Computed values

- ZnO (zinc oxide), O-vacancy-assisted migration of O-site N, path: the lowest for long-range travel within one plane, charge +1: HSE06 (remark: a rival form or path lies close; not checked against measurements) activation volume for migration (positive when the barrier increases with pressure) 0.7 Å3, slope of migration energy vs. tensile biaxial strain in the (001) plane -11 meV/%, slope of the hopping barrier versus tensile strain for uniaxial loading along [100] -3 meV/%
- InGaZnO4 in P2/m, As migration by the interstitial mechanism, with its cations ordered, path: the lowest for long-range travel along one line, charge +3: HSE06 (remark: a rival form or path lies close; not checked against measurements) activation volume for migration (positive when the barrier increases with pressure) 1.0 Å3, slope of migration energy vs. tensile biaxial strain in the (001) plane -178 meV/%, slope of the hopping barrier versus tensile strain for uniaxial loading along [100] -78 meV/%
- fcc Ir in Fm-3m, Zn migration by the vacancy mechanism, path: the lowest for long-range travel, on Ir's site, paired with a vacancy of Ir: RPBE (remark: the same calculation in PBEsol missed its lab check) activation volume for migration (positive when the barrier increases with pressure) 2.4 Å3, biaxial strain sensitivity of the activation energy for migration, (111) plane, tension positive, signed minimum over orientations -127 meV/%, maximum ∂Em/∂ε_biax over orientations, (111) plane, tensile strain positive -46 meV/%, lowest (signed) strain coefficient of the migration energy among orientations, under uniaxial tension along [100] -139 meV/%, max. dE_m/dε over orientations (uniaxial stress ∥ [100], tensile ε > 0) 37 meV/%
- 4H-SiC in P63mc, Hf migration by the interstitial mechanism, path: the lowest for long-range travel within one plane, charge +4: PBEsol (remark: a rival form or path lies close; not checked against measurements) activation volume for migration (positive when the barrier increases with pressure) 1.3 Å3, slope of migration energy vs. tensile biaxial strain in the (001) plane 338 meV/%, lowest (signed) strain coefficient of the migration energy among orientations, under uniaxial tension along [100] 97 meV/%, max. dE_m/dε over orientations (uniaxial stress ∥ [100], tensile ε > 0) 186 meV/%